Simulation summary

Calculations on a neutral vacant Zn site (Va_Zn) in trigonal AlMg3Y3Zn2 [P31m, trigonal] (27-atom supercell, elemental reference states) with MS0 (remark: doubtful: it includes the strain energy of another functional's geometry) yield an E_f of 1.74 eV.